CH2NH on θ-CuAl2(101), Al/Cu termination; optB88-vdW//rev-vdW-DF2 (remark: the same calculation in rev-vdW-DF2 missed its lab check); surface binding energy of the adsorbate, E_b (negative if bound): -1.71 eV; formation energy w.r.t. CH4(g) + NH3(g) + H2(g): 0.64 eV